{"formula": "ordered zinc-blende SiGe", "case": "Hᵢ diffusion, +1 charge state", "xc": "r2SCAN", "E_m (3D) [eV]": 0.63}
{"formula": "YF3", "case": "O migration by the interstitial mechanism, orthorhombic, charge 0", "xc": "RPA+ on HSE06's orbitals", "remark": "In earlier runs, with structures that HSE06 relaxed itself, its barrier was 0.74 eV, so r2SCAN's may not suit this or the later methods; this method missed its lab check", "E_m (3D) [eV]": 0.85}
{"formula": "Y2O3", "case": "N migration by the vacancy mechanism, bixbyite, on O's site, paired with a vacancy of O, charge -1", "xc": "RPA+ on HSE06's orbitals", "remark": "At the highest saddle the closed shell isn't the lowest electronic state; The program warned of excitonic_instability and gap_may_close; this method missed its lab check", "E_m (3D) [eV]": 2.52}
{"formula": "ZrSiO4", "sg": "I41/amd", "case": "As migration by the interstitial mechanism, zircon-type, charge +3", "xc": "r2SCAN", "energy barrier for migration along [0 0 1] [eV]": 1.34, "upper bound for the barrier height of long-range 3-D migration [eV]": 1.44}
{"formula": "MgAl₂O₄ spinel", "sg": "Fd3̄m", "case": "migration of the O vacancy, ion charge: -2, path: the easiest", "xc": "r2SCAN on a learned potential's paths", "activation energy for migration [eV]": 1.05}
{"formula": "zinc-blende BAs", "case": "diffusion of As-site Se via As vacancies, neutral", "xc": "HSE06", "remark": "In r2SCAN the search met a form with two or more host atoms on other elements' sites, 4.9 eV under the path's top; The r2SCAN search in 64 sites also met a path whose top is at only about 6.1 eV; The program warned of unstable_filling at the lowest form or on the highest hop, so an electronic state may not be the lowest; At the highest saddle the closed shell isn't the lowest electronic state", "E_m (3D) [eV]": 6.72}
{"formula": "bixbyite Sc₂O₃", "case": "Cᵢ diffusion, +4 charge state", "xc": "RPA+ on r2SCAN's orbitals", "remark": "this method missed its lab check", "E_m (3D) [eV]": 1.93}
{"formula": "wurtzite ZnO", "case": "Gaᵢ diffusion, +3 charge state", "xc": "RPA+ on r2SCAN's orbitals", "remark": "In r2SCAN a form with the displaced host atom further from the guest, or the host further rearranged, lies up to 0.3 eV below the lowest compact form; this method missed its lab check", "diffusion barrier in the (0 0 1) plane [eV]": 1.49}
{"formula": "Sr₂Nb₅O₉", "sg": "P4/mmm", "case": "Oᵢ diffusion, path: the easiest", "xc": "r2SCAN on a learned potential's paths", "activation energy for migration [eV]": 0.57}
{"formula": "rock-salt MgS", "case": "migration of the S vacancy, +2 charge state", "xc": "CCSD(T) embedded in RPA+", "remark": "not checked against measurements", "hopping barrier ΔE_m for the shortest site-to-site jump (3.68 Å) [eV]": 1.86}
{"formula": "Al2O3", "sg": "R-3c", "case": "F migration by the interstitial mechanism, corundum, charge -1", "xc": "r2SCAN", "E_m (3D) [eV]": 2.41}
{"formula": "zinc-blende InP", "case": "Liᵢ diffusion, +1 charge state", "xc": "r2SCAN", "E_m (3D) [eV]": 0.62}
{"formula": "NbNiB", "sg": "Cmcm", "case": "migration of the B vacancy, path: the easiest", "xc": "r2SCAN on a learned potential's paths", "activation energy for migration [eV]": 1.44}
{"formula": "SiO2", "sg": "P3221", "case": "Al migration by the interstitial mechanism, α-quartz, charge +3", "xc": "r2SCAN", "energy barrier for migration along [0 0 1] [eV]": 0.18, "upper bound for the barrier height of long-range 3-D migration [eV]": 1.71}
{"formula": "Si2BAs", "sg": "I-42d", "case": "As migration by the interstitial mechanism, path: the easiest", "xc": "r2SCAN on a learned potential's paths", "activation energy for migration [eV]": 0.83}
{"formula": "zinc-blende ZnSe", "case": "diffusion of Zn-site Li via Zn vacancies, -3 charge state", "xc": "RPA+ on HSE06's orbitals", "remark": "The guest and the vacancy have formal charges of one sign, so they may repel, and be kept together only by the definition; this method missed its lab check", "E_m (3D) [eV]": 1.18}
{"formula": "rutile GeO₂", "case": "Agᵢ diffusion, +2 charge state, unpaired electrons: 1", "xc": "RPA+ on r2SCAN's orbitals", "remark": "this method missed its lab check", "migration energy barrier in the [0 0 1] direction [eV]": 0.31}
{"formula": "zinc-blende ZnS", "case": "Fᵢ diffusion, -1 charge state", "xc": "HSE06", "remark": "this method missed its lab check", "E_m (3D) [eV]": 1.31}
{"formula": "hexagonal La₂O₃", "case": "Fᵢ diffusion, -1 charge state", "xc": "r2SCAN", "remark": "this method missed its lab check", "diffusion barrier in the (0 0 1) plane [eV]": 1.23}
{"formula": "Ca2MnO4", "sg": "I41/acd", "case": "O migration by the vacancy mechanism, charge: -2, path: the easiest", "xc": "HSE06 on a learned potential's paths", "activation energy for migration [eV]": 0.87}
{"formula": "rhombohedral LiTaO₃", "case": "Cuᵢ diffusion, +1 charge state", "xc": "RPA+ on HSE06's orbitals", "remark": "this method missed its lab check", "diffusion barrier in the (0 0 1) plane [eV]": 0.87}
{"formula": "gamma-In₂Se₃", "case": "Seᵢ diffusion, path: the easiest", "xc": "r2SCAN+rVV10 on a learned potential's paths", "activation energy for migration [eV]": 0.33}
{"formula": "MgO", "sg": "Fm-3m", "case": "Mn migration by the interstitial mechanism, rock-salt, charge +2, unpaired electrons: 5", "xc": "r2SCAN", "E_m (3D) [eV]": 0.67}
{"formula": "ZnTe", "sg": "F-43m", "case": "C migration by the interstitial mechanism, zinc-blende, charge -2", "xc": "r2SCAN", "E_m (3D) [eV]": 0.91}